HSE06 run on wurtzite GaN, Ca_Ga-F_N, charge 0, spin 1/2, about C1 symmetry, nucleus: Ga with 3 N at 1.96 Å, with the most spin (remark: this charge is never the stable one) finished: ⁶⁹Ga quadrupolar coupling constant CQ = 23.1 MHz, nuclear quadrupole coupling asymmetry η = 0.09, spin density integrated over the atom's Voronoi cell = 0.413 electrons, s-projected spin magnetization within the atom's PAW sphere = 0.109 electrons, integrated p spin density inside the atomic PAW sphere = 0.153 electrons, d-projected spin magnetization within the atom's PAW sphere = 0.007 electrons